α-quartz O₂Si [P3₂21, trigonal], complex of O-site N and Si-site Sn, charge 0, spin 1/2, about C1 symmetry, nucleus: O with 2 Si at 1.60 Å, 2.64 Å from the atom with the most spin
functional: PBEsol on HSE06 geometries
¹⁷O isotropic hyperfine coupling constant: -3.94 MHz
oxygen-17 anisotropic hyperfine constant b, defined by A∥ = a + 2b: -2.09 MHz
¹⁷O NQCC: -4.84 MHz
integrated spin magnetization in the atom's Voronoi volume: 0.011 electrons

sinoite (N₂OSi₂), complex of O-site F and a vacancy on the N sublattice, charge -1, spin 1/2, about C1 symmetry, nucleus: O with 2 Si at 1.63 to 1.64 Å, 4.39 Å from the atom with the most spin
functional: PBEsol on HSE06 geometries
¹⁷O isotropic hyperfine coupling constant: -22.2 MHz
oxygen-17 anisotropic hyperfine constant b, defined by A∥ = a + 2b: -1.15 MHz
¹⁷O NQCC: -5.34 MHz
integrated spin magnetization in the atom's Voronoi volume: 0.010 electrons

monoclinic HfO₂ [P2₁/c, monoclinic], Hf-site Ta, charge 0, spin 1/2, about C1 symmetry, nucleus: O with 1 Ta at 2.01 Å and 2 Hf at 2.07 to 2.13 Å, 2.01 Å from the atom with the most spin
functional: PBEsol on HSE06 geometries
¹⁷O isotropic hyperfine coupling constant: 3.97 MHz
oxygen-17 anisotropic hyperfine constant b, defined by A∥ = a + 2b: -2.55 MHz
¹⁷O NQCC: -1.36 MHz
integrated spin magnetization in the atom's Voronoi volume: 0.030 electrons

MgO [Fm-3m], C on O's site, charge -1, spin 1/2, about D3d symmetry, nucleus: O with 6 Mg at 2.04 to 2.14 Å, 3.07 Å from the atom with the most spin, mean of 6 alike
functional: DD-PBE0 on HSE06 geometries
¹⁷O isotropic hyperfine coupling constant: 2.99 MHz
oxygen-17 anisotropic hyperfine constant b, defined by A∥ = a + 2b: 0.07 MHz
¹⁷O NQCC: 0.87 MHz
integrated spin magnetization in the atom's Voronoi volume: -0.002 electrons

hafnon (HfO₄Si), vacancy on the O sublattice, charge -3, spin 1/2, about Cs symmetry, nucleus: O with 1 Si at 1.62 Å and 2 Hf at 2.16 to 2.17 Å, 3.69 Å from the atom with the most spin, mean of 2 alike
functional: DFT-HSE06
remark: the state is in doubt
¹⁷O isotropic hyperfine coupling constant: -18.0 MHz
oxygen-17 anisotropic hyperfine constant b, defined by A∥ = a + 2b: -2.54 MHz
¹⁷O NQCC: -2.74 MHz
quadrupole asymmetry parameter: 0.84
integrated spin magnetization in the atom's Voronoi volume: 0.041 electrons
spin-up minus spin-down s occupation in the atom's PAW sphere: 0.002 electrons

quartz-type GeO₂, Ge-site B, charge +1, spin 1, about C1 symmetry, nucleus: O with 1 B at 1.48 Å and 1 Ge at 1.83 Å, 2.4 Å from the atom with the most spin
functional: DD-PBE0 on HSE06 geometries
remark: a lower, rearranged state exists
¹⁷O isotropic hyperfine coupling constant: -27.2 MHz
oxygen-17 anisotropic hyperfine constant b, defined by A∥ = a + 2b: -48.6 MHz
¹⁷O NQCC: 9.22 MHz
integrated spin magnetization in the atom's Voronoi volume: 0.611 electrons

β-Ga2O3 [C2/m], N on O's site next to a vacancy of O, charge 0, spin 1/2, on the O site with 3 Ga at a mean 1.91 Å and the O site with 4 Ga at a mean 2.01 Å, about Cs symmetry, nucleus: O with 3 Ga at 1.84 to 1.95 Å, 1.85 Å from the atom with the most spin, mean of 2 alike
functional: PBEsol on HSE06 geometries
remark: this charge is never the stable one
¹⁷O isotropic hyperfine coupling constant: -47.4 MHz
oxygen-17 anisotropic hyperfine constant b, defined by A∥ = a + 2b: -9.13 MHz
¹⁷O NQCC: 6.61 MHz
integrated spin magnetization in the atom's Voronoi volume: 0.060 electrons

InGaZnO4 [P2/m], vacancy of Ga next to interstitial H, Ga and Zn ordered in rows, charge -1, spin 1/2, about C1 symmetry, nucleus: O with 2 Ga at 1.89 to 2.18 Å and 2 Zn at 1.98 to 1.99 Å, 2.55 Å from the atom with the most spin
functional: PBEsol on HSE06 geometries
remark: this charge is never the stable one
¹⁷O isotropic hyperfine coupling constant: -11.9 MHz
oxygen-17 anisotropic hyperfine constant b, defined by A∥ = a + 2b: -12.7 MHz
integrated spin magnetization in the atom's Voronoi volume: 0.077 electrons

HfZrO4 [Pc], Al on Hf's site next to a vacancy of O, polar orthorhombic phase, Hf and Zr in alternate (001) planes, charge 0, spin 1/2, on the O site with 2 Hf and 2 Zr at a mean 2.19 Å, about C1 symmetry, nucleus: O with 2 Zr at 2.04 to 2.12 Å and 1 Hf at 2.14 Å, 5.13 Å from the atom with the most spin
functional: r²SCAN on HSE06 geometries
remark: in a test radical the isotropic part was over 25% off the all-electron value
¹⁷O isotropic hyperfine coupling constant: -10.3 MHz
oxygen-17 anisotropic hyperfine constant b, defined by A∥ = a + 2b: -1.87 MHz

monoclinic O₂Zr [P2₁/c, monoclinic], O-site As, charge 0, spin 1/2, on the O site with 3 Zr at a mean 2.09 Å, about C1 symmetry, nucleus: O with 4 Zr at 2.10 to 2.35 Å, 2.88 Å from the atom with the most spin
functional: DFT-HSE06
remark: this charge is never the stable one
¹⁷O isotropic hyperfine coupling constant: -9.66 MHz
oxygen-17 anisotropic hyperfine constant b, defined by A∥ = a + 2b: -2.15 MHz
¹⁷O NQCC: -1.09 MHz
quadrupole asymmetry parameter: 0.42
integrated spin magnetization in the atom's Voronoi volume: 0.017 electrons
spin-up minus spin-down s occupation in the atom's PAW sphere: 0.001 electrons

rutile TiO2 [P42/mnm], Al on Ti's site, charge +1, spin 1, about Cs symmetry, nucleus: O with 3 Ti at 1.95 to 1.96 Å, 2.73 Å from the atom with the most spin, mean of 4 alike
functional: PBEsol on HSE06 geometries
¹⁷O isotropic hyperfine coupling constant: -1.28 MHz
oxygen-17 anisotropic hyperfine constant b, defined by A∥ = a + 2b: -2.94 MHz
¹⁷O NQCC: 1.12 MHz
integrated spin magnetization in the atom's Voronoi volume: 0.036 electrons

wurtzite ZnO [P63mc], Mn on Zn's site, charge +2, spin 3/2, about Cs symmetry, nucleus: O with 1 Mn at 1.77 Å and 3 Zn at 2.13 to 2.15 Å, 1.77 Å from the atom with the most spin
functional: DFT-HSE06
¹⁷O isotropic hyperfine coupling constant: -2.29 MHz
oxygen-17 anisotropic hyperfine constant b, defined by A∥ = a + 2b: 7.57 MHz
¹⁷O NQCC: -5.09 MHz
quadrupole asymmetry parameter: 0.15
integrated spin magnetization in the atom's Voronoi volume: -0.009 electrons
N_p↑ − N_p↓ in the atom's PAW sphere: -0.024 electrons